Calculated properties

InVO4 (Cmcm)
functional: r2SCAN+rVV10
formation energy per atom: -2.31 eV per atom

calcium gallium oxide Ca5Ga6O14 (Cmc2_1, No. 36)
functional: r2SCAN meta-GGA
formation energy per atom: -2.59 eV per atom

scandium telluride ScTe2 (Immm, No. 71)
functional: r2SCAN+rVV10
formation energy per atom: -1.15 eV per atom

BaZnOSe (Cmcm, No. 63)
functional: r2SCAN+rVV10
formation energy per atom: -2.02 eV per atom

Mg2SnGeN4 (Pmn2_1, No. 31)
functional: r2SCAN meta-GGA
formation energy per atom: -0.60 eV per atom

chalcopyrite MgSnP2
functional: r2SCAN meta-GGA
formation energy per atom: -0.41 eV per atom

barium silver fluoride BaAg3F6 (Cmmm, No. 65)
functional: r2SCAN meta-GGA
formation energy per atom: -2.08 eV per atom

FeRh2Cd (P4/mmm)
functional: r2SCAN meta-GGA
formation energy per atom: -0.23 eV per atom

Sc3Au4Zn2 (I4/mmm)
functional: r2SCAN meta-GGA
formation energy per atom: -0.70 eV per atom

iron nickel phosphide FeNi5P (P4/mmm, No. 123)
functional: r2SCAN meta-GGA
formation energy per atom: -0.29 eV per atom

Ti-Al compound Ti3Al5 (Pmmm, No. 47)
functional: r2SCAN meta-GGA
formation energy per atom: -0.45 eV per atom

MnGa2Al6 (P-62m)
functional: r2SCAN meta-GGA
formation energy per atom: -0.01 eV per atom

calcium aluminum oxide CaAl2O4 (P2_1/m, No. 11)
functional: r2SCAN meta-GGA
formation energy per atom: -3.31 eV per atom
measured: CaAl2O4 (P21/c): formation enthalpy -2326.3 kJ/mol, or -3.4444 eV/atom (298.15 K)

pyrite-type MgTe2
functional: r2SCAN+rVV10
formation energy per atom: -0.72 eV per atom

Cu2CdGeTe3S (Cm, No. 8)
functional: HSE06 hybrid DFT
formation energy per atom: -0.34 eV per atom

lutetium nickel silicide Lu3Ni6Si2 (Im-3m, No. 229)
functional: r2SCAN meta-GGA
formation energy per atom: -0.69 eV per atom

Y3GaTe2 (C2/m)
functional: r2SCAN meta-GGA
formation energy per atom: -1.33 eV per atom

manganese iron germanide MnFeGe2 (P2_1, No. 4)
functional: r2SCAN meta-GGA
formation energy per atom: 0.02 eV per atom

Li4Mn2Si3O10 (C2/c)
functional: r2SCAN+U
formation energy per atom: -2.69 eV per atom

Sc-Ni-Cu compound ScNi4Cu (F-43m, No. 216)
functional: r2SCAN meta-GGA
formation energy per atom: -0.27 eV per atom

samarium gallium germanide SmGaGe (P3m1, No. 156)
functional: r2SCAN meta-GGA
formation energy per atom: -0.80 eV per atom

YFe2Al (Pmma)
functional: r2SCAN meta-GGA
formation energy per atom: -0.24 eV per atom

CaMn2As2 (P-3m1)
functional: r2SCAN meta-GGA
formation energy per atom: -0.92 eV per atom

strontium vanadium oxide SrV4O8 (C2/m, No. 12)
functional: r2SCAN+U
formation energy per atom: -2.61 eV per atom

manganese vanadium telluride MnVTe3 (P2_1/m, No. 11)
functional: r2SCAN meta-GGA
formation energy per atom: -0.52 eV per atom

lithium manganese iridium hydride LiMnIrH6 (F-43m, No. 216)
functional: r2SCAN meta-GGA
formation energy per atom: -0.34 eV per atom

CaSeO3 (P2_1, No. 4)
functional: r2SCAN meta-GGA
formation energy per atom: -2.02 eV per atom

Bi2SeS2 (R-3m, No. 166)
functional: rev-vdW-DF2
formation energy per atom: -0.38 eV per atom

Cu2GeTeSe2 (Imm2, No. 44)
functional: r2SCAN meta-GGA
formation energy per atom: -0.24 eV per atom

Ti3GeC2 (P6_3/mmc, No. 194)
functional: r2SCAN meta-GGA
formation energy per atom: -0.95 eV per atom

hafnium aluminum oxide Hf3AlO (Cmcm, No. 63)
functional: r2SCAN meta-GGA
formation energy per atom: -1.31 eV per atom

zirconium sulfide Zr2S (Pnnm, No. 58)
functional: r2SCAN meta-GGA
formation energy per atom: -1.25 eV per atom